When the Nb_W defect (next to 10 Si) in ordered WGe0.5Si1.5 [Cmmm] (1 in 8) is calculated with PBE (remark: doubtful: it includes the strain energy of another functional's geometry), the ΔE_sub is -0.56 eV.

We ran PBEsol on a (100)-oriented HfZrC surface [Pmn2_1] (10.0 Å film) (remark: doubtful: it includes the strain energy of another functional's geometry) and found that its γ_surf is 2.68 J/m2.

We ran PBE+D3(BJ) on an isolated sheet of Sb2SeTe2 [R3m] (1 layer) and found that its cleavage energy E_cl is 0.48 J/m2.

When a (100)-oriented Ga2AlAs3 surface [Imm2] (10.2 Å film) is calculated with MACE-MPA-0 (machine-learned potential), the γ_surf is 0.61 J/m2.

When TiSiO4 [Cmmm] is calculated with PBE, the conduction-band effective mass is 0.84 m_0.

We ran WC on the (11-20) surface of InGaSb2 [P3m1] (6.7 Å film) and found that its E_vac − E_VBM is 4.81 eV.

We ran PW91 on Se substituting for Te in Cd3ZnTe4 [P-43m] (1 in 16) (remark: doubtful: it includes the strain energy of another functional's geometry) and found that its ΔE_sub is -0.43 eV.

When a (110)-oriented chalcopyrite ZnGeAs2 surface [I-42d] (4.1 Å film) is calculated with PET-OMat-S (machine-learned potential), the γ_surf is 0.47 J/m2.

When ordered CsI0.25Br0.75 [Pm-3m] is calculated with PET-OMat-S (machine-learned potential), the VRH shear modulus G is 4.72 GPa, the polycrystalline Young's modulus (Hill) is 12.13 GPa, the mixing enthalpy with respect to Fm-3m CsI and Fm-3m CsBr is 10.93 meV atom⁻¹, the Poisson's ratio (Voigt–Reuss–Hill average) is 0.284, the longitudinal wave velocity of the polycrystalline aggregate is 2.120 km/s and the transverse elastic wave velocity in the polycrystal is 1.164 km/s.

We ran PBE on the neutral V_Mo defect (next to 3 S and 3 Se) in ordered Mo0.5W0.5S1.5Se0.5 [P3m1] (36-atom cell) and found that its computed HOMO-LUMO energy gap ΔE_HL is 0.000 eV.

When a (0001)-oriented InCu3O2 surface [R-3m] (16.2 Å film) is calculated with PBEsol+D3(BJ), the mean density of states in a window of roughly ±0.2 eV centred on E_F is 0.051 states/eV per atom.

When a (11-20)-oriented GeSiCSn surface [P3m1] (7.4 Å film) is calculated with PBE, the EA is 4.19 eV.

We ran r2SCAN on the neutral V_Ni defect (site 2 of 3) in PtNi3Si4 [Pm] (32-atom cell) and found that its mean density of states in a window of roughly ±0.4 eV centred on E_F is 0.281 states/eV per atom.

We ran optB86b-vdW on an isolated sheet of WSSe [R3m] (3 layers) (remark: doubtful) and found that its E_vac − E_VBM is 5.78 eV.

When the (11-20) surface of Si3CGe2 [P3m1] (7.3 Å film) is calculated with PBEsol, the γ_surf is 0.71 J/m2.

When a (11-20) film of HfNbC2 (about 8 Å thick ({110} on the underlying cubic axes), with V for the outermost Nb) is calculated with PBE, the mean density of states in a window of roughly ±0.2 eV centred on E_F is 0.300 states/eV per atom.